Simulation summary

orthorhombic Sb2Se3 (Pnma), electrons | HSE06+SOC | Seebeck coefficient at 900 K (doping 1e+18 per cm³) -622 μV/K | Seebeck coefficient at 900 K (doping 1e+19 per cm³) -427 μV/K | Seebeck coefficient at 900 K (doping 1e+20 per cm³) -232 μV/K | Seebeck coefficient at 900 K (doping 1e+21 per cm³) -73 μV/K
barium iron tantalate (Ba₂FeTaO₆) (Fm3̄m), at a temperature of 300 K | r2SCAN+U | cubic forces at classical thermal displacements percent of harmonic 15 | four phonon percent of heat carrying phonons scattering 7 | tunnelling percent of conductivity 6